DFT results

Calculations on atomic O on the Si-terminated hexagonal MoSi2(10-11) surface (the most weakly bound atom of an adsorbed layer of 5.6 O atoms/nm² (4 per cell), with the others left on the surface, most stable site) with rev-vdW-DF2 yield a vibrational frequency of O in the fixed host (lowest of three modes) of 379 cm⁻¹, a vibrational frequency of O in the fixed host (middle of three modes) of 454 cm⁻¹ and a vibrational frequency of O in the fixed host (highest of three modes) of 627 cm⁻¹.